Computed values

According to DD-r2SCAN + one-dimensional multiphonon theory with HSE06 coupling, Fe<sub>i</sub> in monoclinic HfO<sub>2</sub> (net spin moment: 4 μB for charge +2, 3 μB for charge +1) (remark: other routes probably dominate; depends on where the coupling is taken; such values missed their lab check badly, and real capture can be far faster) has a direct multiphonon electron capture cross-section at 300 K, charge state +2 of 1.8e-23 cm².

At the HSE06-D3(BJ)//r2SCAN+rVV10 level, the etch step (*C)SiF3 + HF(g) → *CH + SiF4(g) (HF breaking the last Si-C back bond; once the site has reacted with 2 HF) on 4H-SiC(0001), with one H on each top Si atom (0.98 nm² cell) (remark: on the hexagonally stacked one of this polytype's two terraces; other bonds change too; the saddle covers only a later part of the step) shows a calculated band gap of the thin slab at the transition state, including surface states of 2.23 eV.

At the r2SCAN level, hexagonal TiB<sub>2</sub> in P6/mmm (AlB<sub>2</sub> structure, under uniaxial tensile stress along [2-1-10]) (remark: past the first instability in r2SCAN) shows an ε<sub>trans</sub> (⊥ load, ⊥ [0001]) at ε<sub>axial</sub> = +20% of -0.9 %, an ε<sub>trans</sub> (⊥ load, ⊥ [0001]) at ε<sub>axial</sub> = +22.5% of -1.1 %, an ε<sub>trans</sub> (⊥ load, ⊥ [0001]) at ε<sub>axial</sub> = +25% of -1.3 %, an ε<sub>trans</sub> (⊥ load, ⊥ [0001]) at ε<sub>axial</sub> = +27.5% of -1.4 %, an ε<sub>trans</sub> (⊥ load, ⊥ [0001]) at ε<sub>axial</sub> = +30% of -1.6 % and an ε<sub>trans</sub> (⊥ load, ⊥ [0001]) at ε<sub>axial</sub> = +32.5% of -1.9 %.

At the DD-PBE0 on HSE06 geometries level, F on O's site next to Y on Hf's site in HfSiO4 in I41/amd (charge +1, spin 1/2, about Cs symmetry, nucleus: Hf with 8 O at 2.04 to 2.27 Å, 2.27 Å from the atom with the most spin) (remark: the isotropic part lacks core polarization) shows a ¹⁷⁷Hf isotropic hyperfine parameter a<sub>iso</sub> of -10.3 MHz and a dipolar ¹⁷⁷Hf hyperfine coupling constant T (A∥ = a<sub>iso</sub> + 2T) of -0.57 MHz.

According to LAK ΔSCF on r2SCAN geometries, a Ga atom (with a share of the trapped electrons; neighbours O at 1.89, 1.91 and 1.96 Å; nearest metal Ga at 2.49 Å; 2.65 Å from the defect) at interstitial H (charge -1; as a hydroxyl; nearest metals In at 2.3 Å, Ga at 2.5 Å, Ga at 2.6 Å, Ga at 2.7 Å and Zn at 3.0 Å) in amorphous In-Ga-Zn-O (In:Ga:Zn = 2:3:1) (remark: not checked against measurements; a learned potential made the glass; metals trap two of the electrons, and in HSE06 such forms are almost never as stable as charge +1; includes a lasting rearrangement of the glass; without the cell's charged background, about 0.2 eV higher per unit of positive charge) has a gallium 2p core-level binding energy minus its mean value in the film without defects of -0.41 eV.

According to PBEsol, ruthenium at the coincidence-lattice interface of iridium (111) with the nitrogen-terminated (0001) face of WC-type TaN (1.02 nm² of interface per solute atom, surface cell ratio 16:13, relative rotation 13.9°, residual TaN strain 2.7% / 2.7%) (remark: not checked against measurements; an idealized interface, with no sites tried inside the TaN) has a solute segregation energy to the lowest-energy site from a substitutional site in bulk Ir (negative if bound) of -0.09 eV.

At the HSE06 level, Y<sub>Ge</sub> in α-quartz GeO<sub>2</sub> in P3<sub>1</sub>21 (charge +1, spin 1, about C1 symmetry, nucleus: Ge with 4 O at 1.72 to 1.81 Å, 4.04 Å from the atom with the most spin) (remark: a lower, rearranged state exists; the ground state is unsure) shows a C<sub>Q</sub>(⁷³Ge) of -30.5 MHz, a quadrupole asymmetry parameter of 0.35, a Voronoi spin population of the atom of -0.008 electrons, a net s-electron spin within the atom's projector augmented-wave sphere of -0.006 electrons, a local p-channel spin population (PAW-sphere projection) of -0.014 electrons and an integrated d spin density inside the atomic PAW sphere of 0.004 electrons.

At the r2SCAN with HSE06 band edges level, Bi on Al's site in YAl3N4 in Cm (an ordered alloy, on the 2a site with 4 N neighbours at a mean 1.96 Å) shows a zero-phonon line (ZPL) for electron capture at q = +1 of 2.22 eV, a relaxation energy E<sub>rel</sub> (electron capture, initial charge +1) of 0.63 eV, a mean phonon energy E<sub>ph</sub> for capture of an electron by the +1 charge state of 63 meV, a lower bound on the electron–phonon coupling strength (Huang–Rhys S) for electron capture at defect charge +1 of 10.0, a classical barrier for nonradiative electron capture in the +1 charge state of 1.01 eV and a PL band width W(300 K) for electron capture by the +1 state of 0.51 eV.

At the r2SCAN level, Sn<sub>In</sub>–H<sub>i</sub> in CuAu-type InGaAs<sub>2</sub> (In and Ga in alternate (001) planes (the real alloy is mostly random), charge 0, Cs symmetry, local vibrational mode: the 3rd highest of 3, a bend or wag of H across its bond to Sn) shows a harmonic frequency shift on replacing the defect's hydrogen with deuterium of -188.5 cm-1 and a harmonic isotopic frequency ratio ω_H/ω<sub>D</sub> (D substituted for the H atom of the defect) of 1.402.

According to HSE06, C on Si's site near the interface of nitrided SiO2 on the polar faces of 4H-SiC (nitrided SiO<sub>2</sub>/4H-SiC(000-1) interface 2 (C face), 2.7 Å into the a-SiO<sub>2</sub>, site coordinated by 4 O) (remark: one site in one model) has a spin-only total magnetic moment of the supercell, charge state 0 of 0.00 μ_B, a shortest bond length of the C atom, to O, charge state 0 of 1.371 angstrom and a partial charge of the carbon atom from intrinsic atomic orbitals, charge state 0 of 0.82 e.

At the RPBE//rev-vdW-DF2 level, SiHCl3 adsorbed on Si-terminated IrSi(011) (axes b < a < c) precovered with 3.8 PF3 per nm² (1.57 nm² of surface per periodic cell) (remark: the same calculation in rev-vdW-DF2 missed its lab check on clean surfaces) shows an adsorption energy E<sub>ads</sub> (negative = bound) of 0.20 eV and an E<sub>ads</sub> − E<sub>ads</sub>(clean surface), positive if weaker of -0.05 eV.

According to PBEsol, the band of the rock of NH2 bonded to two Mo (mixed with the twist of NH2 bonded to two Mo; the higher in wavenumber of 2 such; one mode per cell) at the reacting site after the step NH3 → NH2* + H* (NH3 dissociates at a bond to H) on half a monolayer of O in threefold-hollow sites on Mo(110), 2×1 (cell covering 1.1 square nanometres) (remark: such values missed their lab check in r2SCAN+rVV10; the product may have lower forms) has a harmonic frequency of 701 cm-1.